First-principles data

Within r2SCAN+rVV10, the etch step (*O)3SiF + CF3(g) → (*O)2SiF• + *OCF3 (CF3• breaking the Si-O back bond, from the O side) on α-cristobalite SiO2(101) with 4.9 F per nm² (1.63 nm² cell) is found to have a Bader charge on the reacting O atom in the transition state of -1.50 e, a Bader charge on the reacting Si atom in the transition state of 3.38 e and a Bader charge on the reacting C atom in the transition state of 1.85 e.